{"compound": "ordered Mg0.5Cd0.5Po", "space_group": "R3m", "method": "r²SCAN", "magnetic moment [μB per atom]": 0.00}
{"compound": "In2CuPS2", "space_group": "I-4m2", "method": "r2SCAN+rVV10", "magnetic moment [μB per atom]": 0.00}
{"compound": "InScTe2", "space_group": "R-3m", "method": "r²SCAN", "magnetic moment [μB per atom]": 0.00}
{"compound": "Ag4HgGe2S7", "space_group": "Cc", "method": "r2SCAN+rVV10", "magnetic moment [μB per atom]": 0.00}
{"compound": "PdCuAsSe2", "space_group": "Cmc21", "method": "r²SCAN", "magnetic moment [μB per atom]": 0.00}
{"compound": "TiPd2Cu", "space_group": "I4/mmm", "method": "r²SCAN", "magnetic moment [μB per atom]": 0.00}
{"compound": "Ta2CuS4", "space_group": "P3m1", "method": "r2SCAN+D4", "magnetic moment [μB per atom]": 0.00}
{"compound": "WSrBa2O6", "space_group": "C2/m", "method": "HSE", "magnetic moment [μB per atom]": 0.00}